Simulation summary

- P-3m1 MgBr2(0001) on R-3m NaErS2(0001): r²SCAN+rVV10 with HSE06 band edges (remark: 4f levels left out) valence-band offset (MgBr₂ minus NaErS₂) -4.06 eV, conduction-band offset (MgBr₂ minus NaErS₂) -1.74 eV
- rubidium chloride (100) (Fm3̄m)/Na₂HgO₂ (001) (I4/mmm) junction: r²SCAN+rVV10 W_sep 0.264 J m⁻², minimum interfacial distance 2.98 angstrom, potential step due to the interface dipole 0.294 eV
- aluminum nitride (112̄0) (P6₃mc)/beryllium selenide (110) (F4̄3m) junction: r²SCAN+rVV10 W_sep 0.889 J m⁻², minimum interfacial distance 1.60 angstrom, potential step due to the interface dipole -1.60 eV
- scandium monosilicide/boron arsenide (001) stack: r2SCAN meta-GGA energy per unit interface area 0.461 J m⁻²
- InSn₂ON₃ [R3̄m]: r2SCAN meta-GGA shear modulus μ 88 GPa, Young's modulus of elasticity 225 GPa
- film of titanium (0001) (P6₃/mmc) on BaMg₂P₂ (101̄1) (P3̄m1), lattice match 3: r²SCAN+rVV10 with HSE06 band edges (remark: this method failed a lab check: a barrier's change between two metals on one substrate) n-type barrier height 0.0635 eV, p-type barrier height 1.69 eV
- hafnium oxide (001) (P4₂/nmc) with an aluminum nitride (101̄0) (P6₃mc) overlayer, lattice match 4: r²SCAN+rVV10 with HSE06 band edges valence-band offset (AlN minus HfO₂) 1.99 eV, conduction-band offset (AlN minus HfO₂) 1.33 eV
- sodium chloride (100) (Fm3̄m)/zinc phosphide (001) (P4₂/nmc) junction: r²SCAN+rVV10 W_sep 0.379 J m⁻², minimum interfacial distance 2.51 angstrom, potential step due to the interface dipole -0.652 eV
- LuGa₃ [Pm3̄m]: r2SCAN meta-GGA shear modulus μ 40 GPa, Young's modulus of elasticity 103 GPa
- Ta₆CN₂ [Pbcn]: r²SCAN+rVV10 formation energy per atom -0.96 eV/atom
- titanium (0001)/ZrO2-terminated barium zirconate (001) interface: r²SCAN+rVV10 (remark: this method failed a lab check: a work of adhesion's change between two substrates) W_sep 2.12 J m⁻², work of adhesion (capped at twice the metal surface energy) 2.12 J m⁻², contact angle 96.7 °
- PtCoO₂ (0001) (R3̄m)/MgO₂H₂ (0001) (P3̄m1) junction, lattice match 2: r²SCAN+rVV10 (remark: this method failed a lab check: work of separation) W_sep 0.633 J m⁻²
- hafnium/cadmium selenide (0001) stack: r2SCAN meta-GGA energy per unit interface area -0.763 J m⁻²
- HfS2 on TeO2: r²SCAN+rVV10 with HSE06 band edges (remark: this method failed a lab check: barrier for holes) valence-band offset (TeO₂ minus HfS₂) 0.277 eV
- Ta8CoSi3 [P422]: r2SCAN meta-GGA shear modulus μ 133 GPa, Young's modulus of elasticity 333 GPa
- Fm-3m LiF(100) on P4/nmm LaCuOS(001): r²SCAN+rVV10 with HSE06 band edges valence-band offset (LiF minus LaCuOS) -5.34 eV, conduction-band offset (LiF minus LaCuOS) 3.65 eV
- tantalum (110)/aluminum fluoride (112̄0) interface: r²SCAN+rVV10 interface spacing 2.17 angstrom
- film of gold (100) (Fm3̄m) on gallium antimonide (100) (F4̄3m), lattice match 4: r²SCAN+rVV10 with HSE06 band edges (remark: this method failed a lab check: a barrier's change between two metals on one substrate) n-type barrier height 0.644 eV, p-type barrier height -0.0297 eV [lab value: Au on GaSb: Schottky barrier for electrons = 0.6 eV (298 K, vacuum-cleaved surface, photoresponse), Schottky barrier for holes = 0.07 eV (p-type)]
- iron monosilicide (100) (P2₁3) with a sodium fluoride (100) (Fm3̄m) overlayer: r²SCAN+rVV10 with HSE06 band edges valence-band offset (NaF minus FeSi) -5.19 eV, conduction-band offset (NaF minus FeSi) 2.19 eV
- barium oxide (100) (Fm3̄m)/strontium bismuth tantalate (100) (Cmc2₁) junction: r²SCAN+rVV10 minimum interfacial distance 2.18 angstrom
- strontium selenide (100) (Fm3̄m)/SrMg₂As₂ (101̄1) (P3̄m1) junction: r²SCAN+rVV10 W_sep 0.679 J m⁻², minimum interfacial distance 2.64 angstrom, potential step due to the interface dipole -0.309 eV
- bismuth (011̄2) (R3̄m)/bismuth trifluoride (010) (Pnma) junction, lattice match 2: r²SCAN+rVV10 minimum interfacial distance 3.10 angstrom, potential step due to the interface dipole -0.561 eV
- germanium (100) (Fd3̄m) with a lead selenide (100) (Fm3̄m) overlayer: r²SCAN+rVV10 with HSE06 band edges valence-band offset (PbSe minus Ge) -0.390 eV, conduction-band offset (PbSe minus Ge) -0.750 eV
- NaCuSi₃S₇ (101̄0) surface [P3₁]: r2SCAN meta-GGA (remark: may be polar) surface energy 0.38 J m⁻²